## wurtzite aluminium nitride, sulfur-zirconium pair (SN–ZrAl), charge +1, spin 1/2, about Cs symmetry, nucleus: Al with 3 N at 1.85 to 1.86 Å and 1 S at 2.20 Å, 3.83 Å from the atom with the most spin
DD-PBE0 on HSE06 geometries results
remark: the isotropic part lacks core polarization
a_iso(²⁷Al): 31.7 MHz
axial part b of the aluminum-27 hyperfine interaction (A∥ = A_iso + 2b): 2.83 MHz

## sapphire (aluminum(III) oxide), nitrogen-copper pair (N_O–Cu_i), charge +1, spin 1/2, about C1 symmetry, nucleus: Al with 5 O at 1.83 to 2.12 Å and 1 N at 1.88 Å, 2.8 Å from the atom with the most spin
r2SCAN on HSE06 geometries results
remark: the isotropic part lacks core polarization
a_iso(²⁷Al): -8.72 MHz
axial part b of the aluminum-27 hyperfine interaction (A∥ = A_iso + 2b): 0.47 MHz